Task: estimate the PET-OMAD-S (machine-learned potential) result for Sc2HfN3 in P-3m1, No. 164.
Answer: K0 212 GPa

Q: What does MACE-MPA-0 (machine-learned potential) give for Hf6CoSe2 in P-62m, No. 189?
A: The K0 is 139 GPa.

Task: estimate the MACE-MPA-0 (machine-learned potential) result for Ag2SrO2 in P-3m1, No. 164.
Answer: K0 82 GPa

Task: estimate the PET-OMat-S (machine-learned potential) result for V9W4 in R-3m.
Answer: K0 215 GPa

Q: What does r2SCAN give for RuPd8 in I4/mmm, No. 139?
A: The K0 is 185 GPa.

Task: estimate the r2SCAN result for Pd5Co2Sn in I4/mmm, No. 139.
Answer: K0 168 GPa

Q: What does PBEsol give for Rb3ReH6 in Fm-3m, No. 225?
A: The K0 is 24 GPa.

Task: estimate the MACE-MPA-0 (machine-learned potential) result for VAu6Zn in P4/mmm, No. 123.
Answer: K0 119 GPa

Q: What does HSEsol give for TiPdSi in Pnma, No. 62?
A: The K0 is 195 GPa.

Task: estimate the PET-MAD-S 1.6 (machine-learned potential) result for Fr2NiH4 in I4/mmm.
Answer: K0 13 GPa

Q: What does MACE-MPA-0+D3(BJ) (machine-learned potential) give for CsNaI2O6 in Pm?
A: The K0 is 17 GPa.

Task: estimate the HSE06 result for VNiSi in P63/mmc.
Answer: K0 226 GPa

Task: estimate the PET-OMat-S (machine-learned potential) result for SrPdSb in P63/mmc, No. 194.
Answer: K0 54 GPa

Task: estimate the SevenNet-l3i5 (machine-learned potential) result for Ca2ZrSnO6 in Pm, No. 6.
Answer: K0 116 GPa

Task: estimate the HSE06 result for GaAlBP3 in Cm.
Answer: K0 108 GPa

Task: estimate the PET-OMat-S (machine-learned potential) result for Hf8Ru3Ni in P4/mmm, No. 123.
Answer: K0 143 GPa

Q: What does HSE12s give for Mo2CrRuN4 in P-3m1, No. 164 (remark: doubtful: the cell is unstable against strain in DFT)?
A: The K0 is 350 GPa.

Task: estimate the r2SCAN result for MgNdNi2P2 in P-3m1, No. 164 (remark: doubtful: it relaxed to a cell whose proportions differ from the given one's by over 8%).
Answer: K0 101 GPa

Q: What does PBEsol give for ScAgLiAl in F-43m, No. 216?
A: The K0 is 82 GPa.

Task: estimate the PBEsol result for SrPbCuO2F2 in Cmcm, No. 63.
Answer: K0 100 GPa

Task: estimate the optB88-vdW result for AuBi in P63/mmc.
Answer: K0 74 GPa

Q: What does PET-OMat-S (machine-learned potential) give for MnCo2B4 in Immm, No. 71?
A: The K0 is 278 GPa.

Q: What does PET-OMat-S (machine-learned potential) give for Ta12CoRh3 in Fm-3, No. 202?
A: The K0 is 205 GPa.

Task: estimate the PBEsol result for Co2O3 in Ia-3.
Answer: K0 260 GPa

Task: estimate the SG4 result for NiZnC6N6 in Fm-3m, No. 225.
Answer: K0 56 GPa

Task: estimate the PET-MAD-S 1.6 (machine-learned potential) result for KHg2F5 in Immm, No. 71.
Answer: K0 53 GPa

Task: estimate the PBEsol result for GaAl2Bi3 in P3m1.
Answer: K0 43 GPa

Task: estimate the PET-OMat-S (machine-learned potential) result for NiCo6Ge in P-6m2.
Answer: K0 181 GPa

Q: What does MACE-MPA-0 (machine-learned potential) give for Ta2CrGe3C6 in P3m1, No. 156 (using the Ta2TiGe3C6 cell parameters)?
A: The K0 is 144 GPa.

Task: estimate the PBEsol result for Ba2TaSnO6 in P4/mmm.
Answer: K0 131 GPa

Q: What does PET-OMat-S (machine-learned potential) give for CeIrAl4Sn2 in P4/mmm, No. 123?
A: The K0 is 75 GPa.

Task: estimate the MACE-MPA-0 (machine-learned potential) result for Hf3Zr2In3 in Immm, No. 71.
Answer: K0 110 GPa